[r2SCAN+D3(BJ)] trigonal Sn3SeS5 (No. 156), (0001) plane strained biaxially by -0.75%: average volume per atom = 23.3 Å³/atom
[OFR2] orthorhombic Cd3MgSeTe3 (No. 25): average volume per atom = 32.3 Å³/atom